The (001) surface of Co2Ni3 (Immm) (12.2 Å film) was studied in LDA, where its E_vac − E_F equals 4.31 eV.
In the lab, NiSi (Pnma) shows a work function of 4.82 eV. Within PBE, a (100)-oriented MnP-type NiSi surface (5.1 Å slab) is found to have an E_vac − E_F of 4.91 eV.